{"formula": "Fr2NiF6", "sg": "Fm-3m, no. 225", "case": "(001) plane strained biaxially by +1.5%", "xc": "HSE06", "theoretical E_g^dir [eV]": 4.585}
{"formula": "LaNiRuSi2", "sg": "P4/nmm, no. 129", "xc": "PET-OMat-S (machine-learned potential)", "lowest q = 0 optical phonon frequency ν_opt (minus sign if imaginary) [cm^-1]": 81.71}
{"formula": "CoAu5", "sg": "P4/mmm", "case": "+0.75% biaxial strain in the (001) plane", "xc": "PBEsol+DMFT", "largest long-lived d-shell local moment in the paramagnetic state [Bohr magnetons]": 1.781, "largest instantaneous d-shell magnetic moment [Bohr magnetons]": 1.933}
{"formula": "LaSrO2Br", "sg": "I4mm, no. 107", "xc": "SevenNet-l3i5+D3(BJ) (machine-learned potential)", "ΔH_f [eV per atom]": -3.0}
{"formula": "La4IrRh3Au2", "sg": "Cm", "case": "+2.25% uniaxial strain along [100]", "xc": "HISS+SOC", "electronic density of states near the Fermi level (within about 0.2 eV) [states/eV per atom]": 0.458}
{"formula": "SrPtSn3", "sg": "I4mm, no. 107", "xc": "PET-OMat-S (machine-learned potential)", "remark": "without LO-TO splitting", "highest optical phonon frequency at Γ [cm^-1]": 174}
{"formula": "CoCu11", "sg": "C2/m, no. 12", "case": "(010) plane strained biaxially by +4.5%", "xc": "SevenNet-0 (machine-learned potential)", "cell volume per atom [Å³/atom]": 12}
{"formula": "Pb2ScBiO6", "sg": "Fm-3m", "case": "on the lattice of Pb2ScNbO6", "xc": "PBEsol", "m_e* [m_0]": 0.38}
{"formula": "Ba2ZrSnO6", "sg": "P4/mmm, no. 123", "xc": "SCAN", "cell volume per atom [Å³/atom]": 14}
{"formula": "K2MgIBr3", "sg": "Immm, no. 71", "case": "pressure: 1.5 GPa", "xc": "HSE06", "cell volume per atom [Å³/atom]": 34}
{"formula": "MgMnTeO6", "sg": "P312, no. 149", "xc": "PBEsol", "remark": "not the ground state", "stiffness matrix element C33 [GPa]": 157.0, "stiffness matrix element C44 [GPa]": 54.98, "largest atomic spin magnetic moment [Bohr magnetons]": 2.645, "magnetocrystalline anisotropy energy (MAE, easy axis positive) [meV per atom]": 0.014, "MCA energy density (+ easy axis, − easy plane) [MJ/m³]": 0.214, "orbital magnetic moment of the most magnetic element [Bohr magnetons]": -0.020}
{"formula": "fluorine (F)", "sg": "P2_1/c, no. 14", "xc": "DD-r2SCANH", "theoretical electronic band gap [eV]": 11.4}